DFT results

When aqueous [Co(C2F3O2)(H2O)5]⁺ (octahedral, quartet, ligand bound by 1 carboxyl O; ligand, in any protonation state: trifluoroacetate) is calculated with B3LYP-D4/C-PCM with no outer waters, the maximum harmonic frequency ω<sub>max</sub> is 3828 cm^-1. When [SnCl(OH)<sub>3</sub>(H<sub>2</sub>O)<sub>2</sub>] dissolved in water (distorted octahedral coordination, spin singlet) is calculated with B3LYP-D4/C-PCM with no outer waters, the maximum harmonic frequency ω<sub>max</sub> is 3803 cm^-1. When [Co(SO<sub>4</sub>)(OH)(H<sub>2</sub>O)<sub>4</sub>]⁻ in aqueous solution (octahedral, quartet, ligand bound by 1 sulfuryl O; ligand, in any protonation state: sulfate) is calculated with B3LYP-D4/C-PCM with no outer waters, the maximum harmonic frequency ω<sub>max</sub> is 3834 cm^-1. We ran B3LYP-D4/C-PCM with no outer waters on aqueous [MoF6]²⁻ (octahedral, triplet) and found that its maximum harmonic frequency ω<sub>max</sub> is 568 cm^-1. When aqueous [MoO2(C4H3O5)(OH)]²⁻ (distorted octahedral, singlet, ligand bound by 1 alcohol O and 2 carboxyl O; ligand, in any protonation state: L-malate) is calculated with B3LYP-D4/C-PCM with no outer waters, the maximum harmonic frequency ω<sub>max</sub> is 3757 cm^-1. We ran B3LYP-D4/C-PCM with no outer waters on [Zn(C<sub>2</sub>H<sub>7</sub>NO)<sub>2</sub>(H<sub>2</sub>O)<sub>2</sub>]²⁺(aq) (octahedral, singlet, ligand bound by 2 alcohol OH and 2 amine N, protonated at coordinated alcohol O ×2; ligand, in any protonation state: ethanolamine) and found that its maximum harmonic frequency ω<sub>max</sub> is 3827 cm^-1. We ran B3LYP-D4/C-PCM with no outer waters on [Co(H<sub>3</sub>SiO<sub>4</sub>)(H<sub>2</sub>O)<sub>5</sub>]²⁺(aq) (octahedral, singlet, ligand bound by 1 O, protonated at O ×3; ligand, in any protonation state: silicate) and found that its maximum harmonic frequency ω<sub>max</sub> is 3802 cm^-1. When BiCl(OH)(H2O)4⁺ (aq) (pentagonal pyramidal, singlet) is calculated with B3LYP-D4/C-PCM with no outer waters, the maximum harmonic frequency ω<sub>max</sub> is 3830 cm^-1. We ran B3LYP-D4/C-PCM with no outer waters on aqueous [GaBr(H2O)5]²⁺ (octahedral, singlet) and found that its maximum harmonic frequency ω<sub>max</sub> is 3793 cm^-1. When [Ce(NO<sub>3</sub>)(OH)(H<sub>2</sub>O)<sub>6</sub>]+ in aqueous media (distorted tricapped trigonal prismatic, doublet, ligand bound by 2 O; ligand, in any protonation state: nitrate) is calculated with B3LYP-D4/C-PCM with no outer waters, the maximum harmonic frequency ω<sub>max</sub> is 3840 cm^-1. When [Ce(H<sub>3</sub>SiO<sub>4</sub>)(H<sub>2</sub>O)<sub>7</sub>]³⁺ in aqueous solution (square antiprismatic, singlet, ligand bound by 1 O, protonated at O ×3; ligand, in any protonation state: silicate) is calculated with B3LYP-D4/C-PCM with no outer waters, the maximum harmonic frequency ω<sub>max</sub> is 3816 cm^-1. When [Pd(C<sub>6</sub>H<sub>4</sub>N<sub>3</sub>)(H<sub>2</sub>O)<sub>3</sub>]+ in aqueous media (square planar, singlet, ligand bound by 1 ring N; ligand, in any protonation state: benzotriazole) is calculated with B3LYP-D4/C-PCM with no outer waters, the maximum harmonic frequency ω<sub>max</sub> is 3788 cm^-1.